Calculated properties

O-vacancy defect near the interface between HfO$_2$ and Ge(001), 0.4 Å into the amorphous HfO2 from interface 1, the upper (001) face of Ge against HfO2, total charge 0, reaction: the O vacancy + H2 → 2 H on its cations; r2SCAN+rVV10 (remark: one path at one site in one model; the bonds that change differ from those named; not checked against measurements); energy of the initial state relative to the neutral site alone and H2 in the gas: -0.07 eV; energy of the transition state relative to the neutral site alone and H2 in the gas: 1.24 eV; energy of the final state relative to the neutral site alone and H2 in the gas: -0.54 eV